First-principles data

* wurtzite zinc oxide, complex formed by nitrogen incorporated on the oxygen sublattice and an oxygen vacancy, charge +2, spin 1/2, about Cs symmetry, nucleus: O with 4 Zn at 1.96 to 2.00 Å, 3.17 Å from the atom with the most spin, mean of 2 alike: DFT-HSE06 p-projected spin magnetization within the atom's PAW sphere 0.043 electrons